DFT results

Task: estimate the PW6B95-D3(BJ)//ωB97X-D3(BJ) result for the gas-phase protolysis Pt(CH3)3Cp + CH3CH2OH → Pt(CH3CH2O)(CH3)2Cp + CH4 (remark: the same calculation in ωB97M-V missed its lab check on transition metals' reaction enthalpies).
Answer: reaction enthalpy at 298 K 18.8 kJ/mol

Task: estimate the r2SCAN molecular dynamics result for the recoil ejection of O from the surface of pristine Cu(111) after an uptake of 1.5 O atoms nm⁻² (PKA: outermost O with 3 O–Cu bonds to the surface, E_PKA = 5.02 eV, direction: outward normal, cell: 0.66 nm², temperature: 0 K, one trajectory) (remark: may be off, as the trajectory didn't conserve energy well).
Answer: greatest force pulling the O back 4.06 eV/Å, rise of the O at the greatest force 0.71 Å, angle of its flight from the normal (as the O comes clear) 3 degrees, kinetic energy of its lateral motion (as the O comes clear) 0.00 eV, kinetic energy of the slab (as the O comes clear) 0.05 eV and largest displacement in the slab (as the O comes clear) 0.23 Å

Task: estimate the r2SCAN ΔSCF on r2SCAN+rVV10 geometries result for a surface Hf atom (bonded to 6 O, and to N of the adsorbate; 1.8 Å below the adsorbate-free surface's top heavy atom; one of 2 alike) beside the adsorbed product of the step O-H* + ZrCp(NMe2)3 → O-Zr(C5H5)(NMe2)2* + HNMe2 on surface-hydroxylated m-HfO2(-111) (2.3 OH_t and 2.3 OH_br per nm²) (surface coverage 0.76 nm⁻²) (remark: its lab check passed, but had no case like this; the product may have lower forms; less sure for a transition metal in a compound).
Answer: core-level Hf 4f7/2 binding-energy shift (relative to the substrate's own line) 0.00 eV, initial-state part of the Hf 4f7/2 shift (relative to the substrate's own line) 0.03 eV and final-state (screening) part of the Hf 4f7/2 shift (relative to the substrate's own line) -0.03 eV

Task: estimate the DFT (r2SCAN) result for an O atom (neighbours In at 2.05 Å (which has 5 O), Zn at 2.07 Å (5 O), In at 2.07 Å (6 O), Zn at 2.31 Å (4 O); 2.65 Å from the defect) at interstitial H (charge -1; as H on metal; nearest metals Zn at 1.7 Å, Zn at 1.8 Å, In at 2.9 Å, Zn at 3.0 Å and Zn at 3.2 Å) in amorphous In-Zn oxide (In:Zn = 1:2) (remark: such values missed their lab check; a learned potential made the glass; usually not the lowest form at this charge).
Answer: quadrupole coupling C_Q of ¹⁷O -2.43 MHz and field-gradient asymmetry η 0.75